First-principles data

Q: What does r2SCAN give for Sr3RuSe6 (space group R-3c) (remark: doubtful: the average over energy may be far from the value at the Fermi level itself, and can even change the other way)?
A: The density of states within about 0.4 eV of the Fermi energy is 0.624 states/eV per atom.

Q: What does r2SCAN give for Y<sub>4</sub>In<sub>2</sub>O (space group P2<sub>1</sub>/m) ((001) in-plane biaxial strain of +1%)?
A: The density of states within about 0.4 eV of the Fermi energy is 0.528 states/eV per atom, the strain energy is 1.267 meV per atom and the average in-plane stress (σ<sub>xx</sub> + σ<sub>yy</sub>)/2 (tensile > 0) is 0.798 GPa.

Q: What does LDA give for CrSb2 (space group Pnn2) (+2% uniaxial strain along [100])?
A: The density of states within about 0.4 eV of the Fermi energy is 0.422 states/eV per atom and the maximum spin magnetic moment on a single atom is 2.945 Bohr magnetons.
In experiments on unstrained CrSb2 (phase not stated), the ordered moment is 1.94 μB (for Cr, 4 K, neutron diffraction).

Task: estimate the mBEEF result for Zr<sub>4</sub>MoN<sub>3</sub> (space group P6<sub>3</sub>/mmc).
Answer: density of states within about 0.4 eV of the Fermi energy 0.526 states/eV per atom

Q: What does PBEsol give for CoGa<sub>2</sub>O<sub>6</sub> (space group Pnnm) (constrained to the IrGa<sub>2</sub>O<sub>6</sub> lattice)?
A: The density of states within about 0.4 eV of the Fermi energy is 0.516 states/eV per atom, the spin polarization near the Fermi level is -77.20 % and the maximum spin magnetic moment on a single atom is 1.126 Bohr magnetons.

Task: estimate the LDA result for TaTcIrAl (space group P-43m).
Answer: density of states within about 0.4 eV of the Fermi energy 0.263 states/eV per atom

Q: What does r2SCAN give for TaTiP (space group Pnma)?
A: The density of states within about 0.4 eV of the Fermi energy is 0.379 states/eV per atom.

Q: What does vdW-DF-C09 give for Ir<sub>6</sub>SnGe (space group I-42m)?
A: The density of states within about 0.4 eV of the Fermi energy is 0.722 states/eV per atom.

Q: What does r²SCAN+D3(BJ) give for arsenic (space group Imma)?
A: The density of states within about 0.4 eV of the Fermi energy is 0.097 states/eV per atom.

Task: estimate the GAM result for Co<sub>5</sub>Al<sub>7</sub> (space group Amm2) (shear strain of +3% between the [100] and [010] directions).
Answer: density of states within about 0.4 eV of the Fermi energy 0.852 states/eV per atom, spin polarization near the Fermi level -43.69 % and maximum spin magnetic moment on a single atom 1.199 Bohr magnetons

Q: What does PBEsol+SOC give for AuMn3N (space group P-4m2) (remark: doubtful: the average over energy may be far from the value at the Fermi level itself, and can even change the other way)?
A: The density of states within about 0.4 eV of the Fermi energy is 0.908 states/eV per atom.

Task: estimate the LDA result for ZrTiAs<sub>2</sub>Se<sub>2</sub> (space group C2/c).
Answer: density of states within about 0.4 eV of the Fermi energy 0.235 states/eV per atom